First-principles data

Compound  Space group  System  Method  Remark  Result
S3SeZn4  Pmc21  Ga at the Zn position (Ga_Zn) (site 2 of 4), 1 in 16  vdW-DF2  doubtful: the moment doesn't fit the electron count, so bands are partly filled on this k-mesh  total spin magnetic moment of the cell 0.574 μ_B; highest spin moment of any atom 0.153 μ_B
Ga2Mg3N8Si3  P-4  neutral Mg monovacancy (V_Mg) (site 2 of 2), 32-atom cell  r²SCAN+D3(BJ)-ATM  -  total spin magnetic moment of the cell 2 μ_B; highest spin moment of any atom 0.360 μ_B
F6MgO2V2  C2  neutral F self-interstitial (F_i), 33-atom cell  SOGGA  -  total spin magnetic moment of the cell 5.001 μ_B; highest spin moment of any atom 0.957 μ_B
Ge3SiC4  P-6m2  neutral Si vacancy, 32-atom cell  DFT (LDA)  -  total spin magnetic moment of the cell 0.023 μ_B; highest spin moment of any atom 0.002 μ_B
Pt2AgSe4 (platinum silver selenide)  P2/m  neutral Ag monovacancy (V_Ag), 28-atom cell  PBE0-1/3  doubtful  total spin magnetic moment of the cell 0.000 μ_B; highest spin moment of any atom 0.000 μ_B
Co5CuAl6  Cmmm  Mn substituting for Co (site 3 of 3), 10% Mn  DFT-r2SCAN  doubtful  total spin magnetic moment of the cell 7.975 μ_B
Y2MnSe4  I41/amd  S substituting for Se, 1 in 16  r²SCAN+rVV10  -  total spin magnetic moment of the cell 20 μ_B; highest spin moment of any atom 4.473 μ_B
Ga3Al4P6As  R3m  Pb substituting for Ga (next to 4 P), 1 in 9  M11  doubtful  total spin magnetic moment of the cell 1 μ_B
SrSnO3  Imma  Fe substituting for Sn, 1 in 6  r²SCAN+rVV10  -  total spin magnetic moment of the cell 4 μ_B; highest spin moment of any atom 3.425 μ_B
scheelite-type barium tungstate  I41/a  Ti at the Ba position (Ti_Ba), 1 in 4  DFT-PBEsol  -  total spin magnetic moment of the cell 2 μ_B
Tl4PbTe3 (thallium lead telluride)  I4/mcm  Sb at the Te position (Sb_Te) (10-fold site), 16.7% Sb  DFT-PBEsol  doubtful  total spin magnetic moment of the cell 0.339 μ_B; highest spin moment of any atom 0.102 μ_B
InGa5P6 (indium gallium phosphide)  Pm  neutral Ga monovacancy (V_Ga) (site 2 of 5), 24-atom cell  DFT-PBEsol  doubtful  total spin magnetic moment of the cell 0.353 μ_B; highest spin moment of any atom 0.061 μ_B
O9S2U  P-1  N at the O position (N_O) (site 2 of 9), 2.78% N  LDA+U  -  total spin magnetic moment of the cell 1.001 μ_B; highest spin moment of any atom 0.748 μ_B
NiNbO4 (nickel niobium oxide)  I41md  neutral O monovacancy (V_O) (next to 1 Nb and 2 Ni), 36-atom cell  DFT-PBEsol  doubtful: the moment doesn't fit the electron count, so bands are partly filled on this k-mesh  total spin magnetic moment of the cell 7.396 μ_B; highest spin moment of any atom 1.139 μ_B
Mo3SeTe7V  P3m1  S at the Te position (S_Te) (site 6 of 7), 1 in 21  rVV10  doubtful: the moment doesn't fit the electron count, so bands are partly filled on this k-mesh  total spin magnetic moment of the cell 2.775 μ_B; highest spin moment of any atom 0.892 μ_B
AlB2LuO6  R-3  Sn at the Al position (Sn_Al), 1 in 4  DFT-PBEsol  -  total spin magnetic moment of the cell 0.998 μ_B; highest spin moment of any atom 0.252 μ_B
defect chalcopyrite manganese gallium selenide  -  Ge at the Ga position (Ge_Ga) (site 2 of 2), 25% Ge  DFT-PBEsol  -  total spin magnetic moment of the cell 9.083 μ_B; highest spin moment of any atom 4.030 μ_B
Mn5O8 (manganese oxide)  R-3m  P at the O position (P_O) (3-fold site), 1 in 16  HSE12s  -  total spin magnetic moment of the cell 37 μ_B; highest spin moment of any atom 4.389 μ_B
chalcopyrite copper aluminum diselenide  -  C at the Se position (C_Se), 12.5% C  DFT (LDA)  -  total spin magnetic moment of the cell 0.003 μ_B; highest spin moment of any atom 0.001 μ_B
rock-salt ScN  Fm-3m  Ru substituting for Sc, 1 in 16  rVV10  -  total spin magnetic moment of the cell 1 μ_B; highest spin moment of any atom 0.552 μ_B
Ag2Ba2NiO2Se2  I4/mmm  Sb at the Se position (Sb_Se), 1 in 8  r²SCAN+rVV10  doubtful: the cells may be in different spin or electronic states, so their differences needn't come from the stated change  total spin magnetic moment of the cell 6.064 μ_B
Rb4KH5 (rubidium potassium hydride)  R-3m  neutral H monovacancy (V_H) (site 2 of 3), 40-atom cell  DFT (LDA)  -  total spin magnetic moment of the cell 1 μ_B; highest spin moment of any atom 0.174 μ_B
MgVO3  Cmcm  Sb substituting for Mg, 1 in 6  v2-sregTM  -  total spin magnetic moment of the cell 6.998 μ_B; highest spin moment of any atom 1.729 μ_B
calcium tungstate  C2/c  vanadium at the W position, 1 in 4  PBEsol+U  -  total spin magnetic moment of the cell 0.999 μ_B; highest spin moment of any atom 0.169 μ_B
S2TeZn3  P63mc  As at the Te position (As_Te), 1 in 6  DFT-PBEsol  doubtful  total spin magnetic moment of the cell 0.218 μ_B; highest spin moment of any atom 0.043 μ_B
ZrCo4Au intermetallic  F-43m  neutral Au monovacancy (V_Au), 24-atom cell  DFT-PBEsol  doubtful  total spin magnetic moment of the cell 19.71 μ_B
Ge2STe  Pmc21  Al at the Ge position (Al_Ge) (next to 1 S), 1 in 16  DD-r²SCANH  doubtful  total spin magnetic moment of the cell 0.500 μ_B; highest spin moment of any atom 0.054 μ_B
famatinite Cu3S4Sb  -  Cr at the Sb position (Cr_Sb), 1 in 4  HSE12s  -  total spin magnetic moment of the cell 1.332 μ_B; highest spin moment of any atom 2.675 μ_B
m-zirconia  -  Au at the Zr position (Au_Zr), 1 in 8  WC  -  total spin magnetic moment of the cell 1 μ_B; highest spin moment of any atom 0.318 μ_B
AgCNO  Cmcm  Cr at the Ag position (Cr_Ag), 1 in 8  vdW-DF  doubtful: the moment doesn't fit the electron count, so bands are partly filled on this k-mesh  total spin magnetic moment of the cell 4.836 μ_B; highest spin moment of any atom 3.917 μ_B
Ca6HfS8 (calcium hafnium sulfide)  Fm-3m  neutral Ca monovacancy (V_Ca), 30-atom cell  DFT-PBEsol  doubtful: the moment doesn't fit the electron count, so bands are partly filled on this k-mesh  total spin magnetic moment of the cell 1.042 μ_B; highest spin moment of any atom 0.089 μ_B
In2GaAlAs4 (indium gallium aluminum arsenide)  I-42m  Pb at the Ga position (Pb_Ga), 1 in 5  DFT (LDA)  doubtful  total spin magnetic moment of the cell 0.198 μ_B; highest spin moment of any atom 0.018 μ_B